DFT results

Task: estimate the r2SCAN meta-GGA result for Rb4NaTiWO3F9(011) surface [Pm, monoclinic] (remark: perhaps lowered by a distortion).
Answer: surface formation energy 0.3 J/m2

Task: estimate the r2SCAN meta-GGA result for the (110) surface of AcAlO3 [Pm-3m].
Answer: surface formation energy 1.7 J/m2

Q: What does r2SCAN meta-GGA give for SrCaLaBiO6(10-1) surface [Pc, monoclinic]?
A: The surface formation energy is 1.1 J/m2.

Q: What does r2SCAN meta-GGA give for the (20-21) facet of NiAg4Sn4 intermetallic [P-6m2, hexagonal] (non-spin-polarized)?
A: The surface formation energy is 0.8 J/m2.

Q: What does r²SCAN+U give for CuBO2(102) surface [I-42d, tetragonal]?
A: The surface formation energy is 0.6 J/m2.

Q: What does r2SCAN meta-GGA give for the (100) facet of rubidium rhodium tin oxide (Rb3Rh3Sn4O14) [P1, triclinic] (remark: may be polar)?
A: The surface formation energy is 0.8 J/m2.

Q: What does r2SCAN meta-GGA give for N-phase NaNbO3(01-12) surface?
A: The surface formation energy is 0.9 J/m2.

Task: estimate the r²SCAN+rVV10 result for the (001) facet of rubidium uranium oxide (Rb2UO4) [I4/mmm, tetragonal].
Answer: surface formation energy 0.3 J/m2

Q: What does r2SCAN meta-GGA give for the (100) surface of BeAl2C2 [P-4m2]?
A: The surface formation energy is 1.8 J/m2.

Task: estimate the r²SCAN+rVV10 result for Cs2GeCl4(311) surface [Fmm2, orthorhombic].
Answer: surface formation energy 0.2 J/m2

Task: estimate the r2SCAN meta-GGA result for Hf7AsO16(211) surface [P1, triclinic].
Answer: surface formation energy 1.2 J/m2

Task: estimate the r²SCAN+rVV10 result for Bi2Cu4Sb2O4S5(001) surface [I4/mmm, tetragonal].
Answer: surface formation energy 0.2 J/m2